Calculated properties

Formula & Symmetry & System & Functional & Remark & Result \\
\hline
Ge & Fd$\bar{3}$m, #227 & substitutional Se solute on the Ge site at a coherent (111) twin boundary, defect charge 0, its bulk site taken as zero & r2SCAN (VASP) & not checked against measurements & E$_{site}$ at d = 1.2 Å from the fault center (hexagonal layer) -0.099 eV; site energy ΔE in a cubic (ABC) stacking environment, 2.1 Å from the central plane of the planar defect -0.195 eV; site energy ΔE in a cubic (ABC) stacking environment, 4.5 Å from the central plane of the planar defect 0.033 eV; site energy ΔE in a cubic (ABC) stacking environment, 5.3 Å from the central plane of the planar defect 0.015 eV \\
GaAs & F-43m & S on As's site at the coherent twin boundary on (111), a rotation twin, charge +1, relative to its site in the bulk on the polar fault's lower-energy side & r2SCAN (VASP) & not checked against measurements; uncertain by about 0.005 eV from the potential step across the fault & E$_{seg}$ (hexagonal stacking, 1.2 Å from the fault midplane toward the cation face) -0.020 eV; relative energy of the site in a cubic-stacked layer 2.1 Å from the fault centre towards the anion-terminated face -0.005 eV; segregation energy in a cubic-stacked layer 4.5 Å from the fault centre towards the cation face 0.003 eV; relative energy of the site in a cubic-stacked layer 5.3 Å from the fault centre towards the anion-terminated face 0.000 eV \\